{"formula": "α-NaAlO₂", "xc": "DFT-r2SCAN", "depth of the in-gap state of the self-trapped hole [eV]": 2.19, "hole self-trapping energy [eV]": 0.77}
{"formula": "monoclinic Cs₂TeBrClF₄", "sg": "P2₁/c, #14", "xc": "DFT-r2SCAN", "depth of the in-gap state of the self-trapped hole [eV]": 2.26, "hole self-trapping energy [eV]": 0.93}
{"formula": "orthorhombic Zn₂SiO₅", "sg": "Imm2, #44", "xc": "DFT-r2SCAN", "depth of the in-gap state of the self-trapped hole [eV]": 2.43, "hole self-trapping energy [eV]": 1.11}
{"formula": "monoclinic CuMgBeAlS₄", "sg": "Pc, #7", "xc": "DFT-r2SCAN", "depth of the in-gap state of the self-trapped hole [eV]": 0.32, "hole self-trapping energy [eV]": 0.10}
{"formula": "monoclinic BaGa₄Se₇", "sg": "Pc, #7", "xc": "r2SCAN+rVV10", "depth of the in-gap state of the self-trapped hole [eV]": 1.08, "hole self-trapping energy [eV]": 0.31}
{"formula": "triclinic Cs₂WO(O₂)F₄", "sg": "P1, #1", "xc": "r2SCAN+rVV10", "depth of the in-gap state of the self-trapped hole [eV]": 2.93, "hole self-trapping energy [eV]": 1.37}
{"formula": "C2O5F2", "sg": "P41212", "xc": "r2SCAN+rVV10", "depth of the in-gap state of the self-trapped hole [eV]": 2.19, "hole self-trapping energy [eV]": 0.87}
{"formula": "α-Sr₂V₂O₇", "xc": "DFT-r2SCAN", "depth of the in-gap state of the self-trapped hole [eV]": 1.69, "hole self-trapping energy [eV]": 0.74, "depth of the self-trapped hole level on O [eV]": 1.69}